When trigonal In2SSnTe2 in P3m1 is calculated with HSE06 (remark: without LO-TO splitting), the highest zone-center phonon is 186 cm-1.

When trigonal AsK3O9Ta2 in P-3m1 is calculated with r2SCAN (remark: without LO-TO splitting), the highest zone-center phonon is 904 cm-1.

We ran PBEsol on orthorhombic CdPbSe4Sn2 in Pmmm (remark: without LO-TO splitting) and found that its highest zone-center phonon is 145 cm-1.

When tetragonal PbSi5Sn2 in P-42m is calculated with PET-MAD-S 1.6 (machine-learned potential) (remark: without LO-TO splitting), the highest zone-center phonon is 423 cm-1.

We ran PET-MAD-S 1.6 (machine-learned potential) on rhombohedral AgAuLaPt in R3m (remark: without LO-TO splitting) and found that its highest zone-center phonon is 162 cm-1.

We ran HSE06 on tetragonal GaHgS2 in I4/mcm (remark: without LO-TO splitting) and found that its highest zone-center phonon is 353 cm-1.

When tetragonal barium thioaluminate in I422 is calculated with HISS (remark: without LO-TO splitting), the highest zone-center phonon is 531 cm-1.

We ran MACE-MPA-0 (machine-learned potential) on monoclinic Al6As4InSb3 in C2/m (at 4 GPa) (remark: without LO-TO splitting) and found that its highest zone-center phonon is 262 cm-1.

We ran PBEsol0 on trigonal CsI3Rb2 in P-3m1 (remark: without LO-TO splitting) and found that its highest zone-center phonon is 90 cm-1.

We ran r2SCAN on trigonal lanthanum sulfide in P-3m1 (remark: without LO-TO splitting) and found that its highest zone-center phonon is 265 cm-1.

When orthorhombic NbPt2 in Immm (+4.5% shear deformation between [100] and [001]) is calculated with HISS (remark: without LO-TO splitting), the highest zone-center phonon is 208 cm-1.

We ran HSE06 on trigonal ordered ZnS0.8Te0.2 in P3m1 (remark: without LO-TO splitting) and found that its highest zone-center phonon is 338 cm-1.

When tetragonal Fe2Na2OS2 in I4/mmm is calculated with r2SCAN (remark: without LO-TO splitting), the highest zone-center phonon is 523 cm-1.

We ran r2SCAN on orthorhombic Ag8CuNi in Cmmm (-3% equibiaxial strain in (001)) (remark: without LO-TO splitting) and found that its highest zone-center phonon is 213 cm-1.

We ran HSE06 on layered lithium niobite (-1% equibiaxial strain in (10-10)) (remark: without LO-TO splitting) and found that its highest zone-center phonon is 743 cm-1.

When tetragonal ordered InAs0.8Sb0.2 in I-4m2 is calculated with WC (remark: without LO-TO splitting), the highest zone-center phonon is 223 cm-1.